Simulation summary

Al2CS [R3m], (11-20) surface, 10.4 Å film | DFT-LDA (remark: doubtful: it includes the strain energy of another functional's geometry) | surface energy per unit area: 1.41 J/m²
W2Ag [Fmmm], (001) surface, 6.9 Å film | WC (remark: doubtful: it includes the strain energy of another functional's geometry) | surface energy per unit area: 4.00 J/m²
Al4GeO8 [C2/m], (001) surface, 22.9 Å film | GGA-PBE | surface energy per unit area: 1.41 J/m²
TiSiC2 [#156], (11-20)-oriented surface, 9.7 Å thin film | GGA-PBE (remark: doubtful: it includes the strain energy of another functional's geometry) | surface energy per unit area: 1.89 J/m²
tetragonal CuZr2, (110)-oriented surface, 9.0 Å thin film | MS2 (remark: doubtful: it includes the strain energy of another functional's geometry) | surface energy per unit area: 1.96 J/m²
AlSc2N3 [#139], (001)-oriented surface, 13.1 Å thin film | r²SCAN | surface energy per unit area: 1.08 J/m²
CsO3Cl [#31], (100)-oriented surface, 9.8 Å thin film | GGA-PBEsol (remark: doubtful: it includes the strain energy of another functional's geometry) | surface energy per unit area: 0.14 J/m²
ordered In0.5Ga0.5P [#156], (11-20)-oriented surface, 8.1 Å thin film | PET-OMat-S (machine-learned potential) | surface energy per unit area: 0.52 J/m²